Q: What does DFT-r2SCAN give for Si in Fd-3m, #227 (in shear on (110) along [001], other stresses relaxed) (remark: this method missed its lab check)?
A: The ideal shear strength (first maximum of the true stress) is 19.2 GPa and the theoretical shear strength normalised by the shear modulus is 0.233.

Task: estimate the DFT-r2SCAN result for wurtzite Al0.75Sc0.25N with Y on 16.7% of the cation sites ((0001) film at -1% biaxial strain, one quasi-random Al28Sc12Y8N48 cell) (remark: not checked against measurements).
Answer: longitudinal sound velocity v33^D 8.14 km s⁻¹

Task: estimate the r2SCAN on r2SCAN+rVV10 geometries result for a surface Rh atom (bonded to 9 Rh, and to N of the adsorbate; 0.2 Å above the adsorbate-free surface's top heavy atom; one of 2 alike) beside intact adsorbed Sn(NMe2)4 on clean Rh(111) surface (coverage 1.01 per nm²) (remark: partly dissociated, with a bond stretched by over 18%; at best metastable, as a reacted form is lower).
Answer: ground-state Bader charge of Rh 0.15 e and Bader charge of Rh with the core hole (hole charge included) 0.02 e

Task: estimate the DFT-r2SCAN result for a Si dangling bond (backed by three Si, a centre of the Pb family) near the interface of Si2N2O on Si(001) (0.8 Å into the Si from interface 1, total charge 0, reaction: Si-H + H2O → Si-OH + H2) (remark: one path at one site in one model; the bonds that change differ from those named; only H's modes are counted; not checked against measurements).
Answer: ΔZPE of the forward barrier for H -0.058 eV, zero-point correction to the forward migration or reaction barrier for ²H -0.041 eV, zero-point vibrational energy correction to the reverse activation barrier, ordinary hydrogen (¹H) 0.082 eV, change in reverse barrier height due to zero-point energy, D case 0.058 eV, zero-point energy of the products minus that of the reactants, with hydrogen -0.141 eV and difference in zero-point energy between products and reactants, with deuterium -0.099 eV

Q: What does r2SCAN+rVV10 give for a surface Ir atom (bonded to 9 Ir, and to Al of the adsorbate; level with the adsorbate-free surface's top heavy atom; one of 2 alike) beside the adsorbed product of the step AlCl3 → AlCl2* + Cl* on bare Ir(111) (coverage 0.98 per nm²) (remark: the product may have lower forms)?
A: The min. Ir-Ir bond distance is 2.64 Å, the d_max(Ir–Ir) is 2.81 Å and the Ir–Al(ads) bond length is 2.47 Å.

Task: estimate the DFT-PBEsol result for a 6-atom Ag cluster on θ-TaN(0001), with a full layer of NH in the places of the next N (lowest form found, unreacted with the surface) (remark: the same calculation in r2SCAN+rVV10 missed its lab check; a larger cell may hold a lower, longer shape; an idealized termination).
Answer: energy gain per atom on clustering of isolated adatoms (positive if clustering is favorable) 1.28 eV, adatom detachment energy (one atom, final state an isolated adatom) 1.62 eV, formation energy per metal atom (reference: bulk metal) 1.30 eV, Eb/n relative to isolated gas-phase atoms (positive = bound) 1.78 eV, E_4 + E_2 − EN (adsorbed clusters, N the total number of atoms) 1.68 eV and E_3 + E_3 − EN (adsorbed clusters, N the total number of atoms) 1.61 eV

Q: What does DFT (LDA) give for antipolar orthorhombic (Pbca) HfO2 with Si on 12.5% of the cation sites, with the dopants filling adjacent cation planes in turn, normal to the polar phase's c axis (stress-free, Hf28Si4O64 cell) (remark: not checked against measurements)?
A: The shortest pseudocubic lattice parameter is 4.945 Å, the intermediate pseudocubic lattice parameter is 4.961 Å and the length of the longest pseudocubic cell edge is 5.147 Å.

Q: What does r2SCAN ΔSCF on r2SCAN+rVV10 geometries give for a C atom (in C2H7OSi; bonded to 3 H and Si; one of 2 alike) of the adsorbed product of the step O-SiMe2(NMe2)* + H2O → O-SiMe2(OH)* + HNMe2 (earlier: SiMe2(NMe2)2 binds at O-H and loses NMe2 as HNMe2) on amorphous SiO2 with 4.1 OH groups/nm² (coverage 0.69 per nm²) (remark: its lab check passed, but had no case like this; one small patch, and a learned potential made the glass; the surface is metastable, as it has a lower form; the product may have lower forms)?
A: The BE(C 1s) relative to E_vac of the surface prior to adsorption (single-line experimental calibration) is 289.94 eV.

Task: estimate the HISS result for an As atom occupying an O lattice site in beta-Ga2O3 (on the O site with 3 Ga neighbours at a mean 1.87 Å, net spin 0 μB at charge +1 and 1 μB at charge 0, in a metastable form at charge 0) (remark: one charge is never the lowest (negative U); the host also self-traps holes; such values missed their lab check).
Answer: full width at half maximum of the emission band at 0 K for hole capture at charge 0 0.54 eV

Task: estimate the PBEsol at r2SCAN's lattice result for O in an interstitial position in zinc-blende Si0.5Ge0.5 (an ordered alloy, charge 0, Cs symmetry, local vibrational mode: the highest of 2, mainly a stretch of Si-O).
Answer: vibrational wavenumber in the harmonic approximation using a cell with 64 sites and a single k point 973 cm^-1

Task: estimate the transition-state theory on RPBE//r2SCAN+rVV10 result for the reaction MoO2Cl* → MoO2* + Cl* (further dissociation; following MoO2Cl2 → MoO2Cl* + Cl*; the grafted Mo is bonded to three Ru of the surface) on Ru(0001) clean surface (1.01 nm² cell) (remark: not checked against measurements; a higher saddle may lie on the way).
Answer: log10 of the rate constant in s⁻¹ at 100 °C 0.5, log10 of the rate constant in s⁻¹ at 200 °C 2.9, log10 of the rate constant in s⁻¹ at 300 °C 4.5 and log10 of the rate constant in s⁻¹ at 400 °C 5.6

Q: What does HSE06 on r2SCAN geometries give for a Zn atom (bonded to 4 O at 1.93 to 2.02 Å) in amorphous indium zinc oxide with an atomic In:Zn ratio of 1:3 (defect-free, quenched sample 3) (remark: such values missed their lab check; a learned potential made the glass; the sign means little, as η is near 1)?
A: The electric quadrupole interaction constant C_Q(⁶⁷Zn) is 14.5 MHz.

Task: estimate the optB88-vdW//rev-vdW-DF2 result for the reaction CH3CH2OH* → CH3CHOH* + H* on Mo(110) precovered with 10.7 F per nm² (1.12 nm² cell) (remark: not checked against measurements; the layer rearranges into a higher form than its reference, and a lower one may exist; the layer has a lower arrangement that the search missed).
Answer: energy of reaction with all species adsorbed separately 0.36 eV

Q: What does DFT-r2SCAN give for La,Y-codoped polar orthorhombic (Pca2_1) ZrO2 with La on 3.12% and Y on 3.12% of the cation sites and compensating vacancies on 1.56% of the O sites (stress-free, one quasi-random Zr30LaYO63 cell)?
A: The direction-averaged clamped-strain static permittivity is 26.3, the static dielectric constant along the long a axis at fixed strain is 22.5, the εb at fixed strain (static) is 27.5 and the static dielectric constant parallel to the polarization axis c at constant strain is 29.0.

Task: estimate the DFT-r2SCAN result for an O atom (bonded to 2 In, 1 Ga and 1 Zn; 2.51 Å from the defect) at interstitial H (charge -1; as H on metal; nearest metals In at 1.9 Å, In at 2.1 Å, In at 2.8 Å, In at 2.8 Å and Zn at 2.9 Å) in low-density a-InGaZnO4 (ρ = 4.75 g/cm³) (remark: not checked against measurements; a learned potential made the glass; the structure isn't a minimum in HSE06; usually not the lowest form at this charge; without the cell's charged background, about 0.2 eV higher per unit of positive charge; with the core hole its sign may differ).
Answer: initial-state oxygen 1s core-electron binding energy minus its mean value in the film without defects -0.07 eV and O 1s BE shift (initial state only, same atom, defective minus pristine) -0.24 eV

Task: estimate the r2SCAN on r2SCAN+rVV10 geometries result for a slab model of the orthorhombic Pca21 ZrO2 (011) surface (free-standing, 6 cation layers) (polar axis c, 1×2 cell, with 1 × (O²⁻ added on the positive face and O²⁻ taken off on the negative face) per 76 Å² cell) (remark: not checked against measurements; rough, as the bare film leaves this phase).
Answer: reaction energy ΔEr for placing charges on the bare slab's two surfaces (per pair, exothermic if negative) 2.762 eV

Task: estimate the PBEsol ΔSCF on r2SCAN geometries result for an O vacancy complexed with H in an interstitial position in baddeleyite-type HfO2 (charge +1, on the O site with 3 Hf at 2.04 to 2.14 Å, atom: Hf with 6 O at 2.03 to 2.18 Å and 1 H at 2.17 Å, 2.1 Å from the defect) (remark: such values missed their lab check, which had only other elements; the H fills the vacancy; the frozen core may make Hf's shifts 10 to 20% too large).
Answer: ΔEB(Hf 4f) relative to the perfect crystal 0.39 eV

Task: estimate the harmonic transition-state theory on RPBE//rev-vdW-DF2 result for the fragmentation of adsorbed SiCl2SiCl3 into SiCl3 and SiCl2 adspecies on Si-terminated CoSi2(111).
Answer: log10(kf/s⁻¹) at 200 °C 5.7, log10(kf/s⁻¹) at 300 °C 6.9, log10(kf/s⁻¹) at 400 °C 7.7 and log10 of the reverse rate constant in s⁻¹ at 300 °C, per site at unit coverages 1.3

Q: What does rev-vdW-DF2 give for *W(CH3)Cl4 + *H → *WCl4 + *CH4 on W(110) (remark: this method puts whole depositions too far uphill)?
A: The energy of reaction with all species adsorbed separately is 0.27 eV.

Task: estimate the DFT-HSE06 result for Ge_Ga-H complex near the a-Al2O3/a-InGa3Zn2O8 interface (2.1 Å into the amorphous InGa3Zn2O8 from interface 1) (remark: one site in one model; includes a wider rearrangement of the stack; not checked against measurements).
Answer: Eb(H) at constant q = +1 (vs. free H atom, Eb > 0 means bound) 1.73 eV, H binding energy with EF at the valence band edge of a-InGa3Zn2O8 (free-atom reference, positive = bound) 5.46 eV, binding energy of H relative to a free H atom (positive if bound), Fermi level at midgap of amorphous InGa3Zn2O8 4.03 eV and binding energy of H relative to a free H atom (positive if bound), Fermi level at the CBM of amorphous InGa3Zn2O8 2.60 eV

Task: estimate the PBEsol ΔSCF on HSE06 geometries result for an O atom (bonded to 3 Ga at 1.81 to 1.94 Å; 1.7 Å into the β-Ga2O3 from the interface) in a stack of amorphous SiO2 film on a β-Ga2O3(-201) substrate (remark: atoms' shifts narrowly missed their lab check; one small model of the interface).
Answer: O 1s BE shift vs. the mean BE inside β-Ga2O3 -0.26 eV, initial-state part of the O 1s shift (relative to the mean line inside the β-Ga2O3) -0.46 eV and final-state (screening) part of the O 1s shift (relative to the mean line inside the β-Ga2O3) 0.20 eV

Task: estimate the r2SCAN+rVV10 result for HfO2:Cd (9.38 cat%) in the monoclinic P21/c phase with compensating V_O on 4.69% of sites (stress-free, one quasi-random Hf29Cd3O61 cell).
Answer: direction-averaged clamped-strain static permittivity 17.2, lowest principal static dielectric constant at constant strain 14.9, intermediate principal component of the static permittivity tensor (clamped) 17.9 and maximum principal value of the clamped static dielectric tensor (constant strain) 19.0

Task: estimate the optB88-vdW//rev-vdW-DF2 result for the CH2C(CH2)NCCHN* → CH2C(CH2)NC* + HCN* reaction on nickel-terminated δ-Ni2Si(100) (axes b < a < c) (remark: the same calculation in rev-vdW-DF2 missed its lab check).
Answer: activation energy from the adsorbed reactant 1.23 eV

Q: What does PBE0-D3(BJ)//ωB97X-D3(BJ) give for the gas-phase dissociative electron attachment e⁻ + P(NMe2)2 → P(NMe2) + NMe2⁻ (remark: not checked against measurements)?
A: The 0 K thermochemical limit for the reaction is 2.34 eV.

Q: What does DFT-r2SCAN give for the hcp-Re(0001)/bcc-Mo(110) interface (listed from the bottom up, matched at 15:14 surface cells, strained by up to 0.7%, each crystal's close-packed rows turned from the last one's by 11°) (remark: an idealized interface)?
A: The interfacial separation between the underlying Re and the overlying Mo is 2.32 Å and the shortest Re-Mo nearest-neighbor distance across the Mo-on-Re interface is 2.52 Å.

Q: What does ωB97M-V//ωB97X-D3(BJ) give for the electron-induced cleavage of a free TiO(OH) molecule into neutral TiO, the OH⁺ fragment ion and 2 outgoing electrons (remark: not checked against measurements)?
A: The 0 K thermochemical limit for the reaction is 17.66 eV.

Task: estimate the r2SCAN+rVV10 result for pyrrole adsorbed on bare RuAl(110) (coverage 1.00 per nm², intact).
Answer: minimum C-Ru distance between adsorbate C and surface Ru 2.17 Å, minimum N-Al distance between adsorbate N and surface Al 2.03 Å, largest adsorption-induced change in C-N bond length 0.115 Å, largest adsorption-induced change in C-C bond length 0.059 Å and largest adsorption-induced change in N-H bond length 0.013 Å

Q: What does DFT (LDA) give for wurtzite AlN with Sc on 25% of the cation sites ((0001) film at +3% biaxial strain, one quasi-random Al36Sc12N48 cell, uniform polarization reversal through the layered hexagonal structure)?
A: The Ps along c (ΔP/2) is 92.4 μC/cm2.

Q: What does LAK + Landauer transport give for the Σ57 (227)[1-10] symmetric tilt grain boundary in fcc Cu (remark: the same calculation in r2SCAN missed its lab check; a lower structure may exist)?
A: The RA product is 0.0981 fΩ m², the 1 − T̄ (T̄ = mean electron transmission probability) is 9.99 % and the Landauer conductance per unit area is 1.018 ×10¹⁵ S/m².

Q: What does HSE06 ΔSCF give for a C atom (bonded to 3 C at 1.57 to 1.58 Å; 0.0 Å from the defect's centre; 1.1 Å into the 4H-SiC from the interface at the Si face (0001) of 4H-SiC) at a C dangling bond (backed by three C, a C on a Si site of the top layer) (charge 0; spin moment 1 μB; 1.1 Å into the 4H-SiC from the interface at the Si face (0001) of 4H-SiC) in a stack of polar-face SiO2/4H-SiC interface model 4 (remark: atoms' shifts narrowly missed their lab check; one small model of the interface; the mean of any spin-split line)?
A: The ΔBE(C 1s) vs. the interior average of defect-free 4H-SiC is 2.40 eV.

Task: estimate the ωB97M-V//ωB97X-D3(BJ) result for the SiHFI + I⁺ dissociation channel of isolated SiHFI2⁺ (remark: not checked against measurements).
Answer: reaction energy for dissociation at 0 K 3.93 eV

Q: What does transition-state theory on PBE0-D3(BJ) give for the gas-phase reaction InMe2(OiPr) + HF → InMeF(OiPr) + CH4 (remark: not checked against measurements; the barrier from the reactants' complex may be much higher)?
A: The log10 of the pseudo-first-order rate coefficient (s⁻¹) at 200 °C under 100 Pa of the co-reactant is 0.4, the log10 of the pseudo-first-order rate coefficient (s⁻¹) at 300 °C under 100 Pa of the co-reactant is 0.8 and the log10 of the pseudo-first-order rate coefficient (s⁻¹) at 400 °C under 100 Pa of the co-reactant is 1.0.